Simulation summary

1. cubic Ag1 Au7 (space group Fm-3m, no. 225): r2SCAN CIELAB lightness 83, colour parameter a* 19, b* coordinate in CIELAB colour space 24, colour coordinate C* (CIELAB) 30
2. tetragonal Ca2 Ir1 N1 Pd1 (space group P4/mmm, no. 123): r2SCAN CIELAB lightness 80, colour parameter a* 0.00, b* coordinate in CIELAB colour space 1, colour coordinate C* (CIELAB) 1
3. cubic Mg1 Nd4 Ru1 (space group F-43m, no. 216): r2SCAN CIELAB lightness 81, colour parameter a* -1, b* coordinate in CIELAB colour space -2, colour coordinate C* (CIELAB) 2
4. hexagonal Ba1 Ga4 Sr1 (space group P6/mmm, no. 191): r2SCAN CIELAB lightness 64, colour parameter a* 24, b* coordinate in CIELAB colour space -8, colour coordinate C* (CIELAB) 25
5. cubic Ir1 Mg1 Tb4 (space group F-43m, no. 216): r2SCAN CIELAB lightness 79, colour parameter a* -3, b* coordinate in CIELAB colour space -1, colour coordinate C* (CIELAB) 3
6. orthorhombic Nb2 Ni3 Rh3 (space group Pmmm, no. 47): r2SCAN CIELAB lightness 84, colour parameter a* 1, b* coordinate in CIELAB colour space 0.00, colour coordinate C* (CIELAB) 1
7. trigonal Ag2 Ca3 Sn1 (space group P-3m1, no. 164): r2SCAN CIELAB lightness 75, colour parameter a* 8, b* coordinate in CIELAB colour space 3, colour coordinate C* (CIELAB) 8
8. Sc5Bi (space group Cmmm): r2SCAN CIELAB lightness 72, colour parameter a* 2, b* coordinate in CIELAB colour space 2, colour coordinate C* (CIELAB) 3
9. orthorhombic La1 Pd6 Pt6 (space group Immm, no. 71): r2SCAN CIELAB lightness 82, colour parameter a* 2, b* coordinate in CIELAB colour space 3, colour coordinate C* (CIELAB) 3
10. trigonal Ag1 Sc3 Zn8 (space group P3m1, no. 156): r2SCAN CIELAB lightness 80, colour parameter a* 4, b* coordinate in CIELAB colour space 5, colour coordinate C* (CIELAB) 6
11. trigonal In2 Ni2 Zn1 (space group P-3m1, no. 164): r2SCAN CIELAB lightness 75, colour parameter a* 0.00, b* coordinate in CIELAB colour space -3, colour coordinate C* (CIELAB) 3
12. cubic Ag1 Ti1 Zn2 (space group Fm-3m, no. 225): r2SCAN CIELAB lightness 74, colour parameter a* -3, b* coordinate in CIELAB colour space 9, colour coordinate C* (CIELAB) 9
13. tetragonal Mn2 Nb3 Ru1 (space group P4/mmm, no. 123): r2SCAN CIELAB lightness 83, colour parameter a* -1, b* coordinate in CIELAB colour space 1, colour coordinate C* (CIELAB) 1
14. HoRu2SiC (space group Cmcm): r2SCAN CIELAB lightness 75, colour parameter a* -2, b* coordinate in CIELAB colour space 3, colour coordinate C* (CIELAB) 3
15. tetragonal Mo1 Ti5 (space group P4/mmm, no. 123): r2SCAN CIELAB lightness 76, colour parameter a* 3, b* coordinate in CIELAB colour space 0.00, colour coordinate C* (CIELAB) 3
16. orthorhombic Ca3 In1 Zn2 (space group Cmmm, no. 65): r2SCAN CIELAB lightness 79, colour parameter a* 0.00, b* coordinate in CIELAB colour space -3, colour coordinate C* (CIELAB) 3